Simulation summary

r2SCAN run on hexagonal LuRu3SiB (P6/mmm) finished: density = 10.02 g/cm³, energy above competing phases = 58 meV/atom, cohesive energy = 6.26 eV/atom, states at Fermi level = 0.78 per eV per atom
r2SCAN+rVV10 run on cubic perovskite CsHgF3 finished: density = 6.85 g/cm³, energy above competing phases = -16 meV/atom, cohesive energy = 3.09 eV/atom
r2SCAN+rVV10 run on rhombohedral potassium scandium oxide KScO2 (R-3m) finished: density = 3.57 g/cm³, energy above competing phases = -126 meV/atom, cohesive energy = 5.80 eV/atom [experimental value: density = 3.46 g/cm³ (α-NaFeO2 type, powder)]
r2SCAN run on cubic BaBeSiO4 (P213) finished: density = 4.14 g/cm³, energy above competing phases = 12 meV/atom, cohesive energy = 6.30 eV/atom